Al2Sc2YN5 [R-3m, No. 166]
functional: MACE-MPA-0 (machine-learned potential)
VRH shear modulus G: 123.1 GPa
polycrystalline Young's modulus (Hill): 307.3 GPa
c11: 380.7 GPa
c12: 133.6 GPa
c13: 88.95 GPa
c33: 446.3 GPa

SnGeSi4 [Imm2], -1.5% biaxial strain in the (001) plane
functional: PET-OMat-S (machine-learned potential)
energy difference ΔE with respect to the unstrained lattice: 4.194 meV/atom
average in-plane stress (tensile positive): -1.960 GPa

Ru2Ni [P4/nmm]
functional: DFT (PBEsol)
cell volume per atom: 12.4 Å^3/atom

WSSe [Cm, No. 8], +1.6% biaxial strain in the (100) plane
functional: PBE+D3(BJ)
largest W–ligand distance in the first coordination shell: 2.550 angstrom
strain component in the direction normal to (100): -0.571 %

AlGaP2 [Cm, No. 8], +1.6% biaxial strain in the (001) plane, other dimensions held
functional: DFT (PBEsol)
remark: without LO-TO splitting
ω_max(Γ): 419 cm⁻¹

TiSnTe4 [P2/m]
functional: DFT-LDA
electronic DOS in a window of about ±0.2 eV centered on the Fermi energy: 0.573 states/eV per atom

AlIn2As3 [P3m1, No. 156], on the lattice of In2AlP3
functional: PBE+D3(BJ)
calculated band gap: 0.74 eV

Hf3ZrO8 [Amm2], +1.5% biaxial strain in the (001) plane, other dimensions held
functional: DFT-LDA
calculated Eg^dir: 4.200 eV

CdInAlO4 [Imma], +4.5% biaxial strain in the (001) plane
functional: DFT (PBE)
remark: doubtful
energy difference ΔE with respect to the unstrained lattice: 22.11 meV/atom

InNi2Lu2 [P4/mbm, No. 127]
functional: DFT (PBE)
total magnetic moment per atom: 0.00 μB/atom

NbTaC2 [R-3m, No. 166], +1.5% uniaxial strain along [0001]
functional: MACE-MPA-0 (machine-learned potential)
remark: without LO-TO splitting
ω_max(Γ): 662 cm⁻¹

cinnabar-type HgTe, +0.5% biaxial strain in the (0001) plane
functional: DFT (PBE)
energy difference ΔE with respect to the unstrained lattice: 0.085 meV/atom
average in-plane stress (tensile positive): 0.075 GPa